DFT results

r2SCAN+rVV10 gives the reaction B-O-H* + AlMe3 → B-O-AlMe2* + CH4 (next cycle's ligand exchange; following O-H* + BCl3 → O-BCl2* + HCl and then O-BCl2* + H2O → O-BCl(OH)* + HCl and then O-BCl(OH)* + H2O → O-B(OH)2* + HCl; the grafted B is bonded to one O of the surface) on α-cristobalite SiO2(101) with a single-silanol surface concentration of 4.9 × 10¹⁴ cm⁻² (1.63 nm² cell) (remark: other bonds change too) a length of the new Al-O bond in the product of 1.96 Å.
r2SCAN+rVV10 gives the reaction O-H* + AlCl3 → O-AlCl2* + HCl (first ligand exchange) on hydroxylated monoclinic-phase ZrO2 (001), bridging OH site density 7.5 per nm² (1.07 nm² cell) a length of the new Al-O bond in the product of 1.74 Å.
r2SCAN+rVV10 gives the reaction O-AlMe2* + H2O → O-AlMe(OH)* + CH4 (co-reactant's ligand exchange; following O-H* + AlMe3 → O-AlMe2* + CH4; the grafted Al is bonded to one O and one OH of the surface) on amorphous HfO2 with 6.7 OH per nm² (1.19 nm² cell) (remark: one patch of a glass that a learned potential made; other bonds change too) a length of the new Al-O bond in the product of 1.78 Å and a length of the new H-O bond in the product of 0.96 Å.